DFT results

Ca9In4H (I4/m, No. 87) was studied in r2SCAN, where its Ca-3d N(EF) per eV per Ca atom equals 0.48, its In-5s N(EF) per eV per In atom equals 0.017, its In-5p N(EF) per eV per In atom equals 1.12 and its H-1s N(EF) per eV per H atom equals 0.007.
Within r2SCAN, Co3Ni (P-6m2, No. 187) (remark: metallic, and in good metals electrons carry most of the heat) is found to have a bulk modulus divided by modulus of rigidity of 2.06, a P-wave velocity VP of 6.36 km s⁻¹, a transverse speed of sound of 3.45 km s⁻¹, a mean acoustic wave velocity of 3.85 km s⁻¹, a Debye characteristic temperature of 521 K and a κ_min of 1.5 W/mK.
Within r2SCAN, NiAu8Zn2 (C2/m, No. 12) is found to have a cell volume per atom of 16.3 Å³/atom.
Within r2SCAN, Mn4Ir2GaSi (P-4m2, No. 115) is found to have a spontaneous magnetization of 0.10 T and a spin polarization of the density of states at the Fermi level of 78 %.